amorphous In-Ga-Zn-O (In:Ga:Zn = 3:2:1), O atom (bonded to 3 In and 1 Zn; 3.08 Å from the defect) at interstitial H (charge -1; as a hydroxyl; nearest metals Ga at 2.3 Å, Zn at 2.5 Å, Ga at 2.6 Å, In at 2.8 Å and In at 2.8 Å)
functional: HSE06 on r2SCAN geometries
remark: such values missed their lab check; a learned potential made the glass; metals trap two of the electrons, and in HSE06 such forms are almost never as stable as charge +1; includes a lasting rearrangement of the glass
¹⁷O quadrupole coupling constant (C_Q): 3.18 MHz

amorphous In-Ga-Zn-O (In:Ga:Zn = 1:1:2), Zn atom (with a share of the trapped electrons; neighbours O at 1.95, 2.03 and 2.03 Å; nearest metal Zn at 2.40 Å; 1.72 Å from the defect) at an O vacancy (charge 0; the missing O was bonded to 1 In, 1 Ga and 2 Zn; nearest metals Zn at 1.6 Å, Zn at 1.7 Å, In at 2.1 Å, Ga at 2.9 Å and Ga at 3.7 Å)
functional: r²SCAN
remark: a learned potential made the glass; includes a lasting rearrangement of the glass
change in atomic-sphere s occupancy Δn_s (same atom, with the defect minus without): 0.05

tetragonal ZrO2 (P42/nmc), -1% biaxial strain relative to the polar phase's (111) plane, lowest-energy orientation for this phase
functional: LDA
remark: not checked against measurements
one third of the trace of the optical dielectric tensor: 5.60

amorphous SiO2 with a surface OH density of 4.1 nm⁻², C atom (in C2H5Ga; bonded to 3 H and C) of the adsorbed product of the step O-H* + O-GaEt2* → (O)2GaEt* + C2H6 (earlier: GaEt3 binds at O-H and loses Et as C2H6), adsorbate coverage of 0.69 per nm²
functional: PBEsol ΔSCF on r2SCAN+rVV10 geometries
remark: not checked against measurements; one small patch, and a learned potential made the glass; the surface is metastable, as it has a lower form; the product may have lower forms
C 1s BE shift from TEGa vapor (reference atom: C bonded to 3 H and C): 0.14 eV

vapor-phase elimination of atomic O from PO2I to give POI
functional: B2GP-PLYP-D3(BJ)//ωB97X-D3(BJ)
remark: not checked against measurements
0 K bond dissociation energy: 4.97 eV

hexagonal Ru (P6_3/mmc, No. 194), tensile loading in the [0001] direction, uniaxial stress state
functional: RPBE
σ_true at 1% tensile strain: 5.15 GPa
σ_true at 2.5% tensile strain: 12.4 GPa
σ_true at 5% tensile strain: 23.0 GPa

β-Si3N4(0001) surface terminated with 6.0 OH nm⁻² and 6.0 NH nm⁻², reaction O-H* + MoF6 → O-MoF5* + HF, supercell area of 1.50 nm²
functional: optB88-vdW//r2SCAN+rVV10
remark: r2SCAN+rVV10 missed its lab check on barriers; includes a surface proton's move; the slab has a lower form
energy barrier with respect to the adsorbed state: 1.12 eV

pristine Co(0001), ordered monolayer of the alcohol C8H18O (R-OH → RO* + ½ H2, R = octyl)
functional: rev-vdW-DF2
remark: not checked against measurements; a small difference, which magnifies errors
energy change per molecule added on taking the packing density from 3.81 to 4.76 per nm² (negative if energy is released): -1.0 eV
energy change per molecule added on taking the packing density from 4.76 to 5.44 per nm² (negative if energy is released): -0.3 eV

gas-phase reaction CrO2(OiPr)2 → CrO2(OH)(OiPr) + propene
functional: CCSD(T)//PBE0-D3(BJ)
remark: not checked against measurements
enthalpy of activation, ΔH‡, at T = 298 K for one step: 220.8 kJ/mol

(O2)_i in a-InZnO (In:Zn = 1:1), site: beside a void, form at q = 0: triplet O2, metal bonds: none on either O, E_C − E_F = 0 eV, reference: O2(g)
functional: r²SCAN
remark: a learned potential made the glass; not checked against measurements, and a related check on crystals missed; without dispersion; one site in one model; in a larger cell the conduction band may take its electrons
charged-state formation energy (q = -2): 0.33 eV

indium zinc oxide (amorphous, 2 In per 1 Zn), O atom (neighbours In at 2.17 Å (which has 6 O), In at 2.20 Å (3 O), In at 2.23 Å (6 O), In at 2.34 Å (6 O); 3.5 Å from the defect) at an O vacancy (charge 0; the missing O was bonded to 3 In; nearest metals In at 1.7 Å, In at 1.8 Å, In at 2.8 Å, In at 3.3 Å and In at 3.7 Å)
functional: r2SCAN ΔSCF
remark: not checked against measurements; a learned potential made the glass
O 1s core-level binding energy shift relative to the O average in the defect-free film: -0.33 eV

parallel bilayer of ZrS2 on H-MoTe2 with its upper layer shifted 1/6 of the cell's long diagonal from AbA AbC stacking, sites lettered from the bottom, anions in capitals, strained to a common lattice, AbA BcA is at 1/3
functional: r2SCAN+rVV10
remark: not checked against measurements; rough, as the gap is nearly or fully closed
E_rel (reference: AbA BcA stacking): 51.53 meV per unit cell
vertical distance between the nearest atomic planes of adjacent layers: 3.569 angstrom
potential step (top vacuum minus bottom vacuum): -305.9 mV

vapor-phase elimination of atomic Cl from TaF2Cl2 to give TaF2Cl
functional: r2SCAN-D4//ωB97X-D3(BJ)
remark: not checked against measurements
0 K bond dissociation energy: 4.42 eV

the bcc Mo(110) / 15 atomic planes of O-terminated monoclinic MoO2(010) / bcc Mo(110) junction, listed from the bottom up, matched at 12:3:12 surface cells, strained by up to 2.8%, each crystal's close-packed rows turned from the last one's by 12° then 12°
functional: LDA + Landauer transport
remark: the same calculation in r2SCAN missed its lab check on sharp joins of pure metals; an idealized interface; a layer is distorted or partly rebuilt; its magnetic state is unsure
ASR (area-specific resistance): 4.40 fΩ m²
mean electron reflectance: 84.5 %
Landauer conductance per unit cross-sectional area: 0.1920 ×10¹⁵ S/m²

low-density amorphous InGaZnO4 (5.53 g/cm³), O atom (neighbours Zn at 1.88 Å (which has 4 O), In at 2.07 Å (4 O), In at 2.18 Å (5 O); 3.01 Å from the defect) at an O vacancy holding one H (charge 0; as H on metal; the missing O was bonded to 4 In; nearest metals In at 2.1 Å, In at 2.2 Å, In at 2.6 Å, In at 2.7 Å and Ga at 3.6 Å)
functional: r²SCAN
remark: a learned potential made the glass; this form is never the stable one in HSE06
s-projected atomic spin population (PAW sphere): 0.003 electrons
p-electron spin moment of the atom within its PAW sphere: 0.055 electrons

one Ti atom on free-standing monolayer 1H-WS2 with two neighbouring S vacancies in the upper face, where it lands from above
functional: r2SCAN+rVV10
net Bader charge of Ti: 1.16 e
μ_Ti (Hirshfeld): 0.00 Bohr magnetons
total spin magnetic moment: 0 Bohr magnetons
minimum Ti–W distance: 2.57 angstrom
minimum Ti–S distance: 2.73 angstrom

O vacancy in the vicinity of the a-InGaZnO4/a-HfO2 interface, 2.6 Å into the amorphous InGaZnO4 from interface 2, total charge +2, reaction: H in the O vacancy + H on a nearby anion → the vacancy + H2
functional: r²SCAN
remark: one path at one site in one model; the end was held apart, and is no minimum; the H2 is bound to the site; a doubtful saddle; no saddle lies above both ends; not checked against measurements
back-reaction barrier, E_b,rev: 0.00 eV

OH-terminated a-WO3 (4.1 OH/nm²) as a model for tungsten native oxide, reaction O-H* + MoOCl4 → O-MoOCl3* + HCl, supercell area of 1.46 nm²
functional: HSE06-D3(BJ)//r2SCAN+rVV10
remark: r2SCAN+rVV10 missed its lab check on barriers; a lower path may exist; one patch of a glass that a learned potential made; the saddle may be that of another motion
energy barrier with respect to the adsorbed state: 0.80 eV
ΔE‡ relative to the separated reactants: -0.33 eV

isolated neutral Ti–Re diatomic system, lowest state found, referenced to the free atoms
functional: scalar-relativistic Hartree-Fock
remark: not checked against measurements
pair potential V(r) at r = 0.3 Å: 9252.1 eV
pair potential V(r) at r = 0.35 Å: 6181.1 eV
pair potential V(r) at r = 0.4 Å: 4224.5 eV
pair potential V(r) at r = 0.45 Å: 2953.1 eV
pair potential V(r) at r = 0.5 Å: 2117.5 eV
pair potential V(r) at r = 0.6 Å: 1161.0 eV

bare wurtzite ZnO(10-10), ordered monolayer of the phosphonic acid C8H19O3P (R-PO(OH)2 → RPO3H* + H*, R = octyl, H* on a surface anion), 3.98 molecules per nm², 2 per cell
functional: rev-vdW-DF2
remark: this kind of calculation missed its lab check; such changes were mostly too negative; a proton has passed between the heads, so the equation gives their average form
work function change upon coating (vacuum level shift, no band bending): -0.29 eV

substitutional N on the O site in amorphous In-Zn-O (In:Zn = 1:3), O site originally coordinated by two Zn at 1.99 and 2.02 Å and two In at 2.13 and 2.30 Å
functional: HSE
remark: a learned potential made the glass; not checked against measurements, and a related check on crystals missed; the RPA puts such levels lower in energy; one site in one model
E_CBM - E(-1/+1): 1.15 eV

zinc-blende Si0.5Ge0.5, complex formed by a tin substitutional on germanium and hydrogen at an interstitial site, an ordered alloy, charge -1, C3v symmetry, local vibrational mode: the 3rd highest of 4, mostly of atoms other than the defect's H, degenerate
functional: HSE06 at r2SCAN's lattice
remark: the cell may be too small
harmonic vibrational frequency (64-site supercell, single k-point): 434 1/cm

cubic Ni3 Si1 (Pm-3m, No. 221), boron at an interstitial site, lowest-energy site, B coordinated by 6 Ni
functional: r²SCAN
remark: rough, from a coarse k-mesh
trace of the relaxation volume tensor: 9.8 Å3

clean (100)-oriented TiN surface, reaction AlMe2(OiPr) → AlMe(OiPr)* + Me* (AlMe2(OiPr) = isopropoxodimethylaluminium), 1.16 nm² supercell, gas pressure 10 Pa
functional: transition-state theory on rev-vdW-DF2//r2SCAN+rVV10
remark: this method missed its lab check on sticking probabilities; the product can fall back, so it assumes a further step that takes 1 s; with estimated vibrations
common logarithm of the net per-site reaction rate in s⁻¹ at 150 °C, competition from other reactions ignored: -16.4
common logarithm of the net per-site reaction rate in s⁻¹ at 250 °C, competition from other reactions ignored: -13.4
common logarithm of the net per-site reaction rate in s⁻¹ at 350 °C, competition from other reactions ignored: -11.3
common logarithm of the net per-site reaction rate in s⁻¹ at 450 °C, competition from other reactions ignored: -10.0